| formula | case | method | remark | result |
|---|---|---|---|---|
| Si | fluorine-platinum pair (F_i–Pt_Si), N↑ − N↓ equivalent to 0 μB at q = +1 and 1 μB at q = 0, higher-lying local minimum at q = +1 | HISS | such values missed their lab check | vertical emission energy for radiative electron capture at charge state +1 0.58 eV; vertical photoionization energy for electron emission from charge state 0 0.84 eV; vertical luminescence energy for valence-band hole capture, initial defect charge 0 0.58 eV; vertical excitation energy from the VBM to the defect level, initial charge state +1 0.84 eV |
| c-BN | boron-site nickel (NiB), net magnetization 2 μB (q = -1), 1 μB (q = -2) | r²SCAN | such energies were too low in their lab check | vertical emission energy for radiative electron capture at charge state -1 0.14 eV; vertical photoionization energy for electron emission from charge state -2 1.00 eV; vertical luminescence energy for valence-band hole capture, initial defect charge -2 4.00 eV; vertical excitation energy from the VBM to the defect level, initial charge state -1 4.85 eV |